## rutile titania, [110]–[001] shear strain: +1.8%
vdW-DF results
lowest optical phonon at the zone centre (negative if imaginary): -138.4 cm⁻¹

## HgCd2SeTe2 [Imm2]
PET-MAD-S 1.6+D3(BJ) (machine-learned potential) results
lowest optical phonon at the zone centre (negative if imaginary): 13.72 cm⁻¹